First-principles data

| Formula | Symmetry | System | Theory | Remark | Result |
|---|---|---|---|---|---|
| the reaction SiH(CH3)3* → SiH(CH3)2* + CH3* on Mo(110) precovered with 10.7 Si per nm² | - | 1.12 nm² cell | harmonic transition-state theory on RPBE//rev-vdW-DF2 | may be too fast, as any rise to the separated fragments isn't counted | log10 γ at 300 °C, γ = reaction probability per gas-surface collision -19.5 |
| reaction Ru(CO)4* → Ru(CO)3* + CO* on Ru/Si-terminated CsCl-type RuSi(110) precovered with 4.1 CO per nm² | - | surface cell area 0.97 nm² | optB88-vdW//rev-vdW-DF2 | the same calculation in rev-vdW-DF2 missed its lab check on clean surfaces' barriers; the barrier may be too high, as the path starts above the reactants' lowest state; the saddle has no imaginary mode on a rigid slab | E$_{TS}$ relative to the gas-phase reactant -2.73 eV |
| cubic MgZn$_{7}$Se$_{8}$ | F$\bar{4}$3m, #216 | Ru$_{i}$ center, chemically ordered alloy | r²SCAN with HSE06 band edges | a lower state may be missing; such peaks were too low in GaN | photoluminescence peak energy for radiative recombination of a conduction-band electron with the defect in charge state +2 1.09 eV |
| hexagonal VSi$_{2}$ | P6$_{2}$22, #180 | C40-type structure, tensile axis [0001], uniaxial stress state | r2SCAN | run without spin, though a magnetic state lies lower at the highest stress | effective elastic modulus of the slowest sound wave at tensile strain ε = 17.5% 30.9 GPa |
| initially clean ZrN(100) after adsorption of 2.4 F atoms per nm² | - | removal of one surface atom as ZrF(g), 0.84 nm² surface cell | rev-vdW-DF2//r²SCAN+rVV10 | not checked against measurements; an upper bound | ΔE$_{removal}$ at the most favorable site found, with any ligands drawn from the surface 8.54 eV |
| amorphous multicomponent oxide with In, Ga and Zn cations in a mole ratio of 2:3:1 | - | O atom (bonded to 1 In, 1 Ga and 2 Zn at 1.91 to 2.20 Å), sample 3, generated by quenching, no defect introduced | LAK on r²SCAN geometries | such values missed their lab check; a learned potential made the glass | ¹⁷O quadrupole coupling C_Q (eQV_zz/h) 2.24 MHz |
| amorphous multicomponent oxide with In, Ga and Zn cations in a mole ratio of 1:1:2 | - | Zn atom (bonded to 4 O; 2.88 Å from the defect) at interstitial H (charge +1; as a hydroxyl; nearest metals In at 2.7 Å, In at 2.8 Å, Zn at 2.9 Å, Zn at 2.9 Å and Ga at 3.1 Å) | HSE06 on r²SCAN geometries | such values missed their lab check; a learned potential made the glass | ⁶⁷Zn quadrupole coupling C_Q (eQV_zz/h) 30.2 MHz |
| ZrO$_{2}$(001) (monoclinic, hydroxylated, 7.5 bridging OH/nm²) | - | band of the bend of OH bonded to two Zr (mixed with the rock of CH3 bonded to Si; the lower in wavenumber of 2 such; 3 modes per cell) at the reacting site after the step O-H* + SiMe3(NMe2) → O-SiMe3* + HNMe2, cell area 1.1 nm² | PBEsol | such values missed their lab check in r2SCAN+rVV10; the product may have lower forms; less sure, as it couples to atoms that were held | mean harmonic wavenumber weighted by IR intensity 681 cm⁻¹ |
| hexagonal La2O3 | P-3m1 | Al on La's site, charge -1, spin 1/2, about Cs symmetry, nucleus: La with 7 O at 2.35 to 2.70 Å, 8.62 Å from the atom with the most spin | DD-PBE0 on HSE06 geometries | the cell is far too small for this state | local spin population from Voronoi analysis 0.003 electrons |
| TiSi2 | Cmcm | free-standing 1.47 nm diameter [100] nanowire, 42 atoms per repeat, as Ti14Si28 | PBEsol on rescaled r²SCAN geometries | functionals differ widely on its moments; its moments gain little, and may vanish with more k-points | max. site magnetic moment 0.00 Bohr magnetons |
| V_Ga near the Al$_{2}$SiO$_{5}$/(0001)-oriented GaN interface | - | interface 1: Ga-polar GaN(0001) against Al$_{2}$SiO$_{5}$, site 6.1 Å into GaN with 4 N neighbours | TASK | one site in one model; the defect moves or rebonds away from this site; not converged with the cell's size; the same calculation in HSE06 missed its lab check | effective correlation energy U for defect charge q = +3 0.97 eV |
| cubic Ge | Fd$\bar{3}$m, #227 | Li interstitial at the Lomer dislocation, Burgers vector 1/2⟨110⟩, line along ⟨110⟩, glide plane (001), core structure: 5/7 ring, one defect per 16.1 Å of line | r2SCAN | the crystal between the cell's cores is strongly sheared | nearest-neighbor distance of Li at the dislocation core, charge state +1 2.86 Å; Löwdin charge on Li at the dislocation core in charge state +1 0.75 e; distance r from the core center, most stable site, charge state +1 0.9 Å; excess Voronoi volume of its most stable site in the clean dislocation core, for charge state +1 10.2 % |
| amorphous In-Ga oxide (In:Ga = 1:2) | - | Ga atom (bonded to 4 O; 3.14 Å from the defect) at an O vacancy with one H 4.3 Å away (charge +1; as H on metal; the missing O was bonded to 1 In and 2 Ga; the metals nearest to the vacant site are Ga at 1.9 Å, In at 2.0 Å, Ga at 2.3 Å, In at 2.9 Å and Ga at 3.5 Å) | r2SCAN | such values missed their lab check; a learned potential made the glass; the sign means little, as η is near 1 | ⁷¹Ga quadrupole coupling constant (C_Q) -13.2 MHz; electric-field-gradient (EFG) asymmetry η 0.95 |
| O dangling bond on a single Al with the O exchanged for F, near the interface of amorphous Al$_{2}$O$_{3}$ deposited on monolayer WSe$_{2}$ | - | at a depth of 1.2 Å in amorphous Al$_{2}$O$_{3}$ from interface 2 | HSE06+D3(BJ) | one site in one model | total spin moment in charge state 0 0.00 Bohr magnetons; shortest interatomic distance from the F atom to a bonded neighbour, Al, charge state 0 1.756 Å; intrinsic atomic orbital charge, F atom, q = 0 -0.59 e |
| indium gallium oxide (amorphous, 1 In per 5 Ga) | - | O atom (bonded to 3 Ga; 3.23 Å from the defect) at an O vacancy (charge 0; the missing O was bonded to 3 Ga; nearest metals Ga at 1.5 Å, Ga at 1.5 Å, Ga at 3.4 Å, Ga at 3.7 Å and Ga at 3.7 Å) | r2SCAN | not checked against measurements; a learned potential made the glass; includes a lasting rearrangement of the glass; with the core hole its sign may differ | O 1s XPS binding energy shift (initial-state approximation) referenced to the mean of all O sites in the defect-free film 0.06 eV; initial-state O 1s core-level shift (CLS) from the same atom's binding energy in the pristine structure -0.24 eV |
| low quartz (SiO$_{2}$) | - | Va$_{Si}$–Sn$_{Si}$ complex, spin magnetic moments of 0 and 1 μB in charge states -2 and -3, respectively | DD-r²SCAN | the same atoms are lower as another defect; a lower electronic state was found; it has rearranged away from the named sites; one charge is never the lowest (negative U); an unsure charge correction; one vibration describes it poorly; such values missed their lab check | electron–phonon coupling strength (Huang–Rhys factor) in charge state -2, from the geometry of charge state -3 110; energy of the effective phonon mode at charge -2, 1D configuration coordinate for the -2/-3 transition 63 meV; energy of the effective phonon mode at charge -3, 1D configuration coordinate for the -2/-3 transition 79 meV; luminescence band width at 0 K for capture of a hole by the defect with charge -3 0.50 eV |
| indium zinc oxide (amorphous, 1 In per 2 Zn) | - | O atom (bonded to 2 In and 2 Zn; 2.92 Å from the defect) (the lower in coupling of 2 such) at an O vacancy (charge +2; the missing O was bonded to 2 In and 2 Zn; nearest metals Zn at 2.3 Å, Zn at 2.3 Å, In at 2.7 Å, In at 3.0 Å and Zn at 3.0 Å) | LAK on r²SCAN geometries | such values missed their lab check; a learned potential made the glass | ¹⁷O quadrupole coupling C_Q (eQV_zz/h) -2.71 MHz |
| bare m-HfO$_{2}$($\bar{1}$11) | - | band of the C-H stretch of CH3 bonded to N (the higher in wavenumber of 2 such; one mode per cell) at the reacting site after the step SiMe2(NMe2)2 → SiMe2(NMe2)* + NMe2*, cell area 1.3 nm² | PBEsol | such values missed their lab check in r2SCAN+rVV10; the product may have lower forms | harmonic vibrational frequency 3032 cm⁻¹ |
| 4H-SiC | P6$_{3}$mc, #186 | F$_{i}$–Mg$_{Si}$ complex, Si(k) site, total magnetization 2 μ_B (q = +1) and 1 μ_B (q = 0) | HSE06 | the spin is unsure; the carrier changes its orbital on the way; such barriers missed their lab check, and real ones can be far lower | classical hole-capture energy barrier from the crossing of the configuration-coordinate curves, initial charge 0 0.03 eV; Marcus barrier height for hole trapping at the defect with charge 0 0.01 eV |
| the reaction Al(CH3CH(CH2)CH3)2(EtCp)* → Al(CH3CH(CH2)CH3)(EtCp)* + CH3CH(CH2)CH3* on Al-terminated NiAl(100) | - | - | rev-vdW-DF2 | this method missed its lab check; no saddle was found on the path | maximum energy along the proposed reaction path, relative to the gas-phase reactant -2.84 eV |
| indium interstitial close to the amorphous HfO$_{2}$/amorphous In$_{3}$GaZn$_{2}$O$_{8}$ interface | - | 1.0 Å into the amorphous HfO2 from interface 1, bonded to 4 O at charge +3, bonded to 1 In + 3 O at charge +1 | r2SCAN | one site in one model; includes a wider rearrangement of the stack; not converged with the cell's size; the same calculation in HSE06 missed its lab check | effective correlation energy U for defect charge q = +2 -0.59 eV |
| exchange reaction MoHCl$_{3}$(g) + BH$_{3}$(g) → MoH$_{2}$Cl$_{2}$(g) + BH$_{2}$Cl(g) | - | - | ωB97M-V//ωB97X-D3(BJ) | not checked against measurements | ΔH$_{r}$(T = 298 K) 37.7 kJ/mol; Gibbs free energy of reaction at 100 °C and 1 bar 29.7 kJ/mol; Gibbs free energy of reaction at 200 °C and 1 bar 27.3 kJ/mol; Gibbs free energy of reaction at 300 °C and 1 bar 24.7 kJ/mol; Gibbs free energy of reaction at 400 °C and 1 bar 22.1 kJ/mol |
| reaction Mo((CH3)3CN)2(N(CH3)2)2* → Mo(CH3C(CH2)(CH3)N)((CH3)3CN)(N(CH3)2)2* + H* on Si-terminated tetragonal MoSi2(112) precovered with 4.8 H per nm² | - | surface cell area 1.65 nm² | harmonic transition-state theory on optB88-vdW//rev-vdW-DF2 | the same calculation in rev-vdW-DF2 missed its lab check on clean surfaces' barriers; may be too fast, as any rise to the separated fragments isn't counted | log10 of the rate constant of the forward reaction in s⁻¹ at 200 °C -5.7; log10 of the rate constant of the forward reaction in s⁻¹ at 300 °C -2.5; log10 of the rate constant of the forward reaction in s⁻¹ at 400 °C -0.2; log10 of the reactive uptake coefficient at 300 °C, excluding site blocking by the layer -1.1 |
| cubic W | Im$\bar{3}$m, #229 | [0$\bar{1}$1]-oriented step edge, as found on vicinal surfaces inclined toward (100), on the (211) face, non-reconstructed (411) vicinal slab, 1 ML step height, 4.6 Å terrace width | r²SCAN+rVV10 on rescaled PBEsol geometries | such dipoles came out smaller than the few measured ones | step-edge dipole p$_{step}$ per unit cell along the step (positive if the work function drops) 0.167 D |